Computed values

Formula	Space group	Method	Result
CrCuRb₂S₄	#70	r2SCAN+rVV10	saturation magnetisation μ_0M_s 0.057 T; spin polarization P at the Fermi energy 100 %
RbPu3F10	C2/m	r2SCAN+U	saturation magnetisation μ_0M_s 0.78 T
Pt₇Rh₄Ni	#164	r²SCAN	saturation magnetisation μ_0M_s 0.28 T; spin polarization P at the Fermi energy 6 %
WPtRbO₆	#74	r²SCAN	saturation magnetisation μ_0M_s 0.040 T; spin polarization P at the Fermi energy -58 %
PuCr₂CuO₈	#65	r2SCAN+U	saturation magnetisation μ_0M_s 0.45 T; spin polarization P at the Fermi energy 100 %
Mn₂NaK₃Cl₉	#164	r2SCAN+U+rVV10	saturation magnetisation μ_0M_s 0.28 T; spin polarization P at the Fermi energy 100 %
La₃SbAsO	#11	r2SCAN+rVV10	saturation magnetisation μ_0M_s 0.014 T; spin polarization P at the Fermi energy -20 %
Pt₉Mn₂Zr	#123	r²SCAN	saturation magnetisation μ_0M_s 0.59 T; spin polarization P at the Fermi energy 24 %